{"compound": "the aqueous equilibrium [V(H2O)6]³⁺ + C5H7O2⁻ ⇌ [V(C5H7O2)(H2O)4]²⁺ + 2 H2O", "system": "ligand, in any protonation state: acetylacetonate", "method": "ωB97M-V/C-PCM//B3LYP-D4 with no outer waters", "remark": "the same calculation in ωB97M-V/SMD missed its lab check", "base-10 logarithm of the binding constant K at 25 °C": 35.8}
{"compound": "Ag in place of one Sc atom 2.6 Å below the Sc-terminated ScSi(010) surface", "system": "axes c < a < b", "method": "r2SCAN+rVV10 on rescaled rev-vdW-DF2 geometries", "remark": "the same calculation in rev-vdW-DF2 missed its lab check on pure metals", "E_f(Ag_Sc) with respect to solid Ag and Sc [eV]": 2.75, "solute segregation energy (zero at the corresponding site 4.8 Å deep, negative where this site is more stable) [eV]": -0.01}
{"compound": "Si0.5Ge0.5(100)-2×1 with one H saturating the dangling bond of each dimer atom", "system": "etch step (*Ge)(*GeH)(*Si)Si(OH) + H2O(g) → (*Ge)(*Si)Si(OH)2 + *GeH2 (H2O breaking the Si-Ge dimer bond), Si site, nearest neighbors before the step: O 1.66 Å, Si 2.36 Å, Ge 2.40 Å, Ge 2.46 Å, bond broken: 2.46 Å, cell area: 1.22 nm²", "method": "rev-vdW-DF2//r2SCAN+rVV10", "remark": "not checked against measurements; one random arrangement of the alloy", "ΔE_ads prior to reaction (< 0 when bound) [eV]": -0.48}
{"compound": "beryllium selenide", "space_group": "F-43m", "system": "tensile axis ∥ [110], all other σij = 0", "method": "DFT-r2SCAN", "σ_true at 30% tensile strain [GPa]": 15.2}
{"compound": "amorphous ternary oxide containing gallium and zinc in a mole ratio of 1 to 1", "system": "O atom (bonded to 1 Ga and 2 Zn; 3.72 Å from the defect) at interstitial H (charge -1; as a hydroxyl; nearest metals Zn at 2.3 Å, Zn at 2.5 Å, Zn at 2.6 Å, Zn at 2.6 Å and Ga at 2.8 Å)", "method": "LAK on r2SCAN geometries", "remark": "such values missed their lab check; a learned potential made the glass; metals trap two of the electrons", "¹⁷O QCC (C_Q) [MHz]": 4.12}
{"compound": "dinickel silicide", "space_group": "Pnma", "system": "Nb diffusing by the vacancy mechanism, substitutional on the Ni site, paired with a Ni vacancy, b < a < c setting", "method": "PBEsol on r2SCAN geometries", "remark": "not checked against measurements", "solute–vacancy binding enthalpy at 0 K (positive when the pair is bound) [eV]": 0.29}
{"compound": "amorphous InGaZnO4", "system": "O atom (bonded to 2 In, 1 Ga and 1 Zn; 2.93 Å from the defect) at an O vacancy (charge +2; the missing O was bonded to 3 In; nearest metals In at 2.1 Å, In at 2.2 Å, In at 2.4 Å, Ga at 3.2 Å and In at 3.3 Å)", "method": "DFT-r2SCAN", "remark": "such values missed their lab check; a learned potential made the glass", "¹⁷O QCC (C_Q) [MHz]": 3.02, "EFG asymmetry parameter η": 0.79}
{"compound": "Si-H bond cleavage in Si(OSiH3)2(SiH3)-H (cluster model of Si native oxide) by aqueous NH2O⁻", "system": "plus 3 explicit H2O, etchant conc. 1 M, proceeding associatively", "method": "LC-ωPBE-D3(BJ)/SMD//B3LYP-D4", "remark": "this method missed its lab check", "largest free energy barrier at 25 °C measured from the reactants or any preceding minimum [kJ/mol]": 49.2, "log10 of the reaction rate per bond in 1/s from the Eyring equation at 25 °C with 1 M etchant": 4.2}